{"compound": "beta-trisilicon tetranitride", "system": "Sb_N, nitrogen site having 3 silicon neighbours, mean distance 1.74 Å, excess of spin-up over spin-down worth 0 μB at charge -2 and 1 μB at charge -3", "method": "hybrid DFT (HSE06)", "remark": "it has rearranged away from the named sites; one charge is never the lowest (negative U); such values missed their lab check", "FWHM at 0 K of the luminescence from hole capture by a centre of charge -3 [eV]": 0.47}
{"compound": "α-cristobalite SiO₂(101) with 4.9 single Si-OH groups per nm²", "system": "reaction Zn-O-H* + Hf(NMe2)4 → Zn-O-Hf(NMe2)3* + HNMe2 (next cycle's ligand exchange; following O-H* + ZnMe2 → O-ZnMe* + CH4 and then O-ZnMe* + H2O → O-Zn(OH)* + CH4; the grafted Zn is bonded to one O and one OH of the surface), A = 1.63 nm² per surface cell", "method": "transition-state theory on ωB97M-V//r2SCAN+rVV10", "remark": "r2SCAN+rVV10 missed its lab check on barriers; a barrierless path may exist; a lower path may exist; the products lie above the transition state", "common logarithm of the rate constant in s⁻¹ for the adsorbed reactant to cross the barrier at 100 °C": 6.7, "common logarithm of the rate constant in s⁻¹ for the adsorbed reactant to cross the barrier at 200 °C": 8.1, "common logarithm of the rate constant in s⁻¹ for the adsorbed reactant to cross the barrier at 300 °C": 8.9, "common logarithm of the rate constant in s⁻¹ for the adsorbed reactant to cross the barrier at 400 °C": 9.5}
{"compound": "InGaZnO₄ in the amorphous state", "system": "In atom (bonded to 5 O; 3.29 Å from the defect) at an O vacancy (charge +2; the missing O was bonded to 1 In, 2 Ga and 1 Zn; nearest metals Ga at 2.2 Å, Ga at 2.2 Å, In at 2.3 Å, Zn at 2.7 Å and In at 3.3 Å)", "method": "DFT (r2SCAN)", "remark": "such values missed their lab check, which had only other elements; a learned potential made the glass; the sign means little, as η is near 1", "C_Q(¹¹⁵In) [MHz]": 66, "quadrupolar asymmetry parameter ηQ": 0.92}
{"compound": "shorted FeCAP made of (001)-oriented Pca21 Hf₀.₅Zr₀.₅O₂ and Pt(111) electrodes", "system": "8 cation planes thick, ordered alloy, fcc Pt strained to fit the film, abrupt single-domain model, polarization counted from cubic fluorite, polarized from bottom to top, with one O moved from the film's outermost layer into the electrode at the top interface, one per 53 Å², neutral cell, planes counted from the interface that the polarization points away from", "method": "r2SCAN+rVV10", "remark": "not checked against measurements; the electrode is strained by up to 5.7%", "layer-resolved density of states at EF for cation layer 1 [per eV per cation]": 0.030, "layer-resolved density of states at EF for cation layer 2 [per eV per cation]": 0.0021, "layer-resolved density of states at EF for cation layer 3 [per eV per cation]": 0.00017, "layer-resolved density of states at EF for cation layer 4 [per eV per cation]": 1.3e-05, "layer-resolved density of states at EF for cation layer 5 [per eV per cation]": 2.2e-05, "layer-resolved density of states at EF for cation layer 6 [per eV per cation]": 0.00033}
{"compound": "a single Mo adatom on Rh(111) with a quarter monolayer of C", "method": "RPBE", "remark": "not checked against measurements; the added element's arrangement is assumed", "Ea for hopping along the fast-diffusion direction [eV]": 1.506}
{"compound": "neutral Si atom interacting with a neutral Pd atom in vacuum", "system": "lowest state identified, atoms colliding head-on, vs. initial relative kinetic energy", "method": "scalar-relativistic r2SCAN", "remark": "not checked against measurements", "closest-approach distance at 1000 eV [angstrom]": 0.531, "closest-approach distance at 3000 eV [angstrom]": 0.361}
{"compound": "O/Ge(100), coverage 0.8 O nm⁻², adsorbed on the clean p(2×2) buckled-dimer reconstruction", "system": "reaction 1/2 O2(g) → O(surface), surface area of 1.28 nm² per cell", "method": "HSE06//r2SCAN+rVV10", "remark": "r2SCAN+rVV10 missed its lab check on metals; a rebuilt layer, which a real surface needn't reach", "average reaction energy from zero to this coverage [eV]": -2.27}
{"compound": "TiN(001)–amorphous HfO₂–TiN(001) junction with O added at an areal density of 5.2 nm⁻²", "system": "model's 7 Hf atoms bonded to eight O in the amorphous HfO2 in a stack", "method": "PBEsol on r2SCAN geometries", "remark": "atoms' shifts narrowly missed their lab check; one small model of the interface; the stack has a lower, rebuilt form; the shift's zero is unsure by a few tenths of an eV; the frozen core made Hf's shifts 21% too large in test molecules", "mean initial-state ΔEB(Hf 4f) relative to the mean EB at 3–5.5 Å from the metal in amorphous HfO₂ [eV]": -0.02, "minimum initial-state Hf 4f binding energy minus the mean value in the amorphous HfO₂ layer 3–5.5 Å from the metal [eV]": -0.53, "maximum initial-state Hf 4f core-level shift relative to the mean line in amorphous HfO₂ 3 to 5.5 Å from the metal [eV]": 0.76}
{"compound": "aqueous conversion of [MoO2(C3H3O4)(OH)(H2O)] (distorted octahedral, singlet, ligand bound by 2 carboxyl O, protonated at carboxyl O) to [MoO2(C3H3O4)(OH)(H2O)] (octahedral, singlet, ligand bound by 2 carboxyl O, protonated at carboxyl O)", "system": "ligand, in any protonation state: malonate", "method": "r2SCAN-D4/SMD//B3LYP-D4 with no outer waters", "remark": "not checked against measurements", "ΔG° at 25 °C [kJ/mol]": -1.5}
{"compound": "polar o-HfO₂ co-doped on the cation sublattice with Y (6.25%) and Nb (6.25%)", "system": "stress-free, single Hf₂₈Y₂Nb₂O₆₄ special quasirandom structure, collective polarization reversal through the Pbcm intermediate with oxygen crossing the cation planes", "method": "HSE06 on r2SCAN+rVV10 geometries", "remark": "not checked against measurements", "ferroelectric switching barrier [meV per formula unit]": 185.7}
{"compound": "Mo native oxide, modeled as a-MoO₃ with 4.1 OH/nm²", "system": "reaction MoOF4 → MoOF3* + F*, A = 1.46 nm² per cell", "method": "ωB97M-V//r2SCAN+rVV10", "remark": "r2SCAN+rVV10 missed its lab check on barriers; from a constrained structure, not a true saddle; one patch of a glass that a learned potential made", "activation barrier from the adsorbed state [eV]": 1.24, "ΔE‡ relative to the separated reactants [eV]": 0.32}
{"compound": "peroxide center from intrinsic hole trapping (q = +2) in amorphous indium-gallium-zinc oxide with a metal atom ratio of 5:1:6", "system": "on atoms within a few Å of an O site at the top of the valence band, originally bonded to Zn at 1.99 Å, Zn at 2.01 Å, In at 2.10 Å, Zn at 2.17 Å", "method": "HISS", "remark": "a learned potential made the glass; not checked against measurements, and a related check on crystals missed; one site in one model", "E_CBM - E(2+/0) [eV]": 2.06, "E(2+/0) - E_VBM [eV]": 1.04}
{"compound": "gaseous Mn(CO)4⁺", "system": "quintet, cation of: tetracarbonylmanganese", "method": "PBE0-D3(BJ)//ωB97X-D3(BJ)", "remark": "a ground state's spin is unsure", "electronic energy of the triplet state with respect to the quintet state [eV]": 0.08}
{"compound": "HfO₂/nitrided SiO₂/Si(001)", "system": "Si atom (bonded to 4 O at 1.58 to 1.65 Å; 2.9 Å into the amorphous SiO2 from the SiO2/HfO2 interface nearest the channel's lower face) in a stack", "method": "HSE06 ΔSCF", "remark": "atoms' shifts narrowly missed their lab check; one small model of the interface; the frozen core made Si's shifts 12% too large in test molecules; includes this model's interface dipole", "Si 2p CLS vs. mean BE inside the Si [eV]": 4.20}
{"compound": "amorphous In-Ga oxide (In:Ga = 2:1)", "system": "O atom (bonded to 4 In at 2.08 to 2.32 Å), defect-free, quenched sample 2", "method": "HSE06 on r2SCAN geometries", "remark": "such values missed their lab check; a learned potential made the glass", "¹⁷O quadrupole coupling constant (C_Q) [MHz]": -2.30}
{"compound": "one Ni-for-Al substitution 2.3 Å deep in θ-CuAl₂(001) with Al termination", "method": "BEEF-vdW on rescaled rev-vdW-DF2 geometries", "remark": "the same calculation in rev-vdW-DF2 missed its lab check on pure metals", "substitutional formation energy referenced to ferromagnetic solid Ni and to solid Al [eV]": -0.18, "energy change on moving the impurity to this site from an equivalent site 4.7 Å below the surface [eV]": -0.08}
{"compound": "Cl diffusion along the coincidence interface of Mo(110) with Ti-terminated TiN(111)", "system": "14:13 heterointerface supercell, azimuthal angle 0.8°, misfit strain of 0.2% and -2.7% accommodated in TiN", "method": "DFT (r2SCAN)", "remark": "this method missed its lab check; an idealized interface", "energy barrier for Cl interstitial or interstitialcy migration along [-111] [eV]": 2.19, "energy barrier for Cl interstitial or interstitialcy migration along [1-12] [eV]": 2.19}
{"compound": "*SiI₂OH → *SiI₂ + *OH on the Si-terminated (110) facet of Mo₃Si", "method": "RPBE//rev-vdW-DF2", "remark": "not checked against measurements", "surface reaction energy ΔE, each adsorbate in its own cell [eV]": 0.45}
{"compound": "slab model of the monoclinic HfO₂ (011) surface (P21/c, free-standing, 8 cation layers)", "system": "each face with 1 extra O in peroxide form per 37 Å² surface cell", "method": "r2SCAN on r2SCAN+rVV10 geometries", "remark": "not checked against measurements", "surface formation energy (mean of both faces, relative to the crystal and free O2 at 0 K) [J/m2]": 1.81, "relative energy ΔE taking the bulk m-phase (P21/c) and isolated O₂ at 0 K as zero [meV per cation]": 525.1, "reaction energy per O added to the bare film as a peroxide from O₂ (negative if favourable) [eV]": 0.125, "absolute vacuum-level difference between the two surfaces [eV]": 0.00}
{"compound": "gaseous RhBr2⁺", "system": "cation of: rhodium dibromide", "method": "ωB97M-V//ωB97X-D3(BJ)", "remark": "a ground state's spin is unsure", "spin multiplicity of the ground state": 3}
{"compound": "a-InGaO (In:Ga = 1:1)", "system": "O atom (neighbours Ga at 1.87 Å (which has 4 O), Ga at 1.92 Å (4 O), In at 2.32 Å (6 O); 1.72 Å from the defect) at an O vacancy (charge +1; the missing O was bonded to 3 Ga; nearest metals Ga at 1.8 Å, Ga at 2.0 Å, Ga at 2.5 Å, In at 3.4 Å and Ga at 3.9 Å)", "method": "DFT (r2SCAN)", "remark": "a learned potential made the glass; it may ionize in a larger cell; this form is never the stable one in HSE06", "local s spin magnetization inside the PAW sphere [electrons]": 0.010, "atomic p spin population (PAW sphere) [electrons]": 0.041}
{"compound": "C at the (11-23)[1-100] symmetric tilt grain boundary of hcp Ru", "system": "on a Ru site at a distance of 1.8 Å from the grain boundary plane, 1 solute atom per 0.83 nm² of boundary", "method": "DFT (r2SCAN)", "remark": "this method missed its lab check", "E_seg relative to an interstitial site in bulk Ru (negative if bound) [eV]": 0.50}
{"compound": "overall reaction Mo(CH₂CHCH₂)₄(g) + 6 N₂H₄(g) → Mo(s) + 12 HCN(g) + 16 H₂(g)", "method": "rev-vdW-DF2", "remark": "this method missed its lab check, putting depositions too far uphill", "electronic energy of reaction [eV]": 13.72, "Gibbs reaction energy at 200 °C, all gases at 1 bar each [eV]": -4.62, "Gibbs reaction energy at 300 °C, all gases at 1 bar each [eV]": -7.56, "Gibbs reaction energy at 400 °C, all gases at 1 bar each [eV]": -10.55}
{"compound": "3C-carborundum", "space_group": "F-43m, cubic", "system": "Cd_C, defects of charge +4, ignoring scattering from mobile carriers", "method": "PBEsol (partly with r2SCAN force constants) + T-matrix and Boltzmann transport", "remark": "the same calculation in r2SCAN missed its lab check on dopants that give free carriers; the defect's scattering is probably a little low; from a small supercell, whose images affect the defect strongly", "critical defect concentration for a 10% drop in κL at 300 K [per cm³]": 8.6e+17, "critical defect concentration for a 50% drop in κL at 300 K [per cm³]": 3.6e+19}